DFT results

With r2SCAN meta-GGA, we obtain for W on Ga's site with added F near the interface of amorphous SiO2 on amorphous InGaZnO4 (model 2) (in the amorphous InGaZnO4, 2.5 Å away from interface 1) (remark: one site in one model; includes a wider rearrangement of the stack; not checked against measurements) an energy released on binding a free F atom, with the defect in charge state +2 both before and after of 5.21 eV, a detachment energy of fluorine as a free atom when the Fermi level lies at the valence band edge of amorphous InGaZnO4 of 3.01 eV, a dissociation energy for release of a free F atom, EF at midgap of a-InGaZnO4 of 3.77 eV and a F binding energy with EF at the conduction band edge of a-InGaZnO4 (free-atom reference, positive = bound) of 4.52 eV.